[PBE0-D3(BJ) on r2SCAN+rVV10 geometries] hydrogenated amorphous silicon carbonitride (SiCN:H) with 39% H (modelled as Si36N22C28H54), reaction Si-C + HF → Si-F + H-C of one molecule with one Si-C bond, at one 1.87 Å bond picked for a low transition state, with the attacked Si bonded to 4 C, and the leaving C to 1 H and 3 Si at angles of 85°, 104° and 123° to the bond (remark: the glass is a bond-switching model): calculated gap of the cell at Γ (before the molecule comes) = 5.46 eV, calculated gap of the cell at Γ (with the molecule beside it, before it reacts) = 5.60 eV, calculated gap of the cell at Γ (at the transition state) = 5.35 eV, calculated gap of the cell at Γ (in the product) = 5.67 eV
[PBE0-D3(BJ) on r2SCAN+rVV10 geometries] non-crystalline SiO2, reaction Si-O + H2O → Si-OH + H-O of one molecule with one Si-O bond, single 1.63 Å bond picked for low TS energy, attacked Si 4-fold coordinated by O, leaving O 2-fold coordinated by Si, bond angle at that O 117° (remark: a learned potential made the glass; the attacked bond doesn't fully break): calculated gap of the cell at Γ (at the transition state) = 8.02 eV, calculated gap of the cell at Γ (in the product) = 7.85 eV
[PBE0-D3(BJ) on r2SCAN+rVV10 geometries] non-crystalline Zr2Al2O7, reaction Al-O + HF → Al-F + H-O of one molecule with one Al-O bond, one typical bond, r(Al–O) = 1.78 Å, CN(attacked Al) = 5 O, CN(leaving O) = 2 Al + 1 Zr, θ at O = 95°, 136° relative to the bond (remark: a learned potential made the glass; the molecule falls apart with no barrier; the attacked bond doesn't fully break): calculated gap of the cell at Γ (in the product) = 5.93 eV
[r2SCAN+rVV10] B- and P-doped silica glass with B:P:Si = 3:2:14 (simulated as Si28B6P4O75), reaction P-O + HF → P-F + H-O of one molecule with one P-O bond, at a representative 1.56 Å P–O bond, attacked P coordinated by 4 O, leaving O by 1 P and 1 Si, P–O–Si angle 134° (remark: the glass is a bond-switching model; the highest of 2 saddles; the H passes by way of another atom; a higher saddle may lie on the way): calculated gap of the cell at Γ (at the transition state) = 5.86 eV
[PBE0-D3(BJ) on r2SCAN+rVV10 geometries] Si-rich hydrogenated amorphous silicon nitride (a-SiN:H, 13 at.% H, Si52N56H16 supercell), reaction Si-Si + HF → Si-F + H-Si of one molecule with one Si-Si bond, at one 2.56 Å bond picked for a low transition state, with the attacked Si bonded to 1 H, 2 N and 1 Si, and the leaving Si to 1 N and 3 Si at angles of 89°, 118° and 126° to the bond (remark: the glass is a bond-switching model; the highest of 4 saddles; a higher saddle may lie on the way): calculated gap of the cell at Γ (at the transition state) = 4.00 eV
[PBE0-D3(BJ) on r2SCAN+rVV10 geometries] a-SiBCN containing 8 at.% H (Si28B24N54C8H10 cell), reaction Si-N + H2 → Si-H + H-N of one molecule with one Si-N bond, at one Si–N bond (1.86 Å) chosen for its low-lying transition state, where the attacked Si has 3 N and 1 C neighbors and the leaving N has 3 Si, at 107° and 119° to the bond (remark: the glass is a bond-switching model; this glass's gap and easiest reactions may be those of defects): calculated gap of the cell at Γ (before the molecule comes) = 4.30 eV, calculated gap of the cell at Γ (with the molecule beside it, before it reacts) = 4.30 eV, calculated gap of the cell at Γ (at the transition state) = 4.32 eV, calculated gap of the cell at Γ (in the product) = 4.34 eV
[PBE0-D3(BJ) on r2SCAN+rVV10 geometries] OSG (SiCOH) with two methyl groups per three Si atoms (modeled as Si27C18O45H54), reaction Si-CH3 + HCl → Si-Cl + CH4 of one molecule with one Si-CH3 bond, a single 1.83 Å bond, picked for its low TS energy, between the attacked Si (bound to 3 O, 1 C) and the leaving C (bound to 3 H, 1 Si, angles to the bond 111°, 111°, 111°) (remark: the glass is a bond-switching model): calculated gap of the cell at Γ (before the molecule comes) = 7.88 eV, calculated gap of the cell at Γ (with the molecule beside it, before it reacts) = 7.92 eV, calculated gap of the cell at Γ (at the transition state) = 6.71 eV, calculated gap of the cell at Γ (in the product) = 7.99 eV
[PBE0-D3(BJ) on r2SCAN+rVV10 geometries] amorphous SiOCN with 11% H (modelled as Si40O40N18C10H14), reaction Si-O + HF → Si-F + H-O of one molecule with one Si-O bond, at one 1.66 Å bond picked as typical, with the attacked Si bonded to 2 O, 1 N and 1 C, and the leaving O to 2 Si at an angle of 120° to the bond (remark: the glass is a bond-switching model): calculated gap of the cell at Γ (before the molecule comes) = 6.04 eV, calculated gap of the cell at Γ (with the molecule beside it, before it reacts) = 6.04 eV